DFT results

- Y2OsGa3 (P63/mmc): DFT-r2SCAN magnetization M 0.00 μ_B/atom
- Li2BaTe2 (P-3m1): diffusion Monte Carlo on cohesion (with LDA's fixed nodes) cohesive energy E_coh from diffusion quantum Monte Carlo 3.58 eV/atom
- BaGa2GeSe6 (No. 1), gap: HSE06, wavelength: 589, thickness: 500: an independent-particle absorption spectrum (r²SCAN, shifted to HSE06's gap) calculated optical absorption edge minus bandgap 0.09 eV, optical constant n at 589 nm 2.73, birefringence value (Δn) at λ = 589 nm 0.109
- Mg2MnF6 (No. 136): r²SCAN+U mass density 3.46 g/cc, energy relative to the most stable decomposition products 7 meV/atom
- Ti3CO2 (No. 70): DFT-r2SCAN shear modulus of elasticity 132 GPa, E-modulus 333 GPa
- NaHgSb(0001) surface (No. 186): DFT-r2SCAN E_surf 0.32 J/m2
- FeCoBe2 (No. 123): PBEsol+DMFT at 600 K with a fixed double counting, paramagnetic band gap of the paramagnetic state from DMFT 0.0 eV, mass enhancement m*/m from DFT+DMFT 3.29, DMFT electronic specific heat coefficient per formula unit 38.2 mJ/(mol K²), largest instantaneous local magnetic moment along one axis from DMFT 2.15 μB, DMFT long-time local moment along one axis in the paramagnetic state, maximum over sites 1.56 μB
- LiSbTeO6 (No. 146): DFT-r2SCAN shear modulus of elasticity 109 GPa, E-modulus 256 GPa
- Rb2Th(AsO4)2 (P21/c), (110) surface: r²SCAN+rVV10 ionisation energy 5.73 eV
- FeSb2 (No. 58): PBEsol+DMFT at 600 K with a fixed double counting DMFT magnetic-ion character of the band-edge states (lesser of the two edge values, 0 if there is no gap or a broad band defines it) 0.00 %
- RaMn2Sb2 (No. 139): DFT-r2SCAN magnetization M 0.00 μ_B/atom
- Sr3GaN3 (P63/m): DFT-r2SCAN bulk modulus 67 GPa
- B2 CoGa (Pm-3m): DFT-r2SCAN largest local moment 0.72 μB, volume magnetization μ0M 0.00 T, modulus of the electron spin polarization P(EF) 0.00 %, ferromagnetic stabilization energy relative to the lowest competing magnetic order -38.6 meV per magnetic atom
- ZrTaP (No. 62): r²SCAN+rVV10 shear modulus of elasticity 112 GPa, E-modulus 283 GPa
- CaMnTi8(PO4)12 (No. 148): r²SCAN+U (remark: the magnetic order is undecided) largest local moment 4.36 μB, volume magnetization μ0M 0.06 T, ferromagnetic stabilization energy relative to the lowest competing magnetic order 0.0 meV per magnetic atom
- AgInI4(100) surface (No. 82): r²SCAN+rVV10 ionisation energy 6.53 eV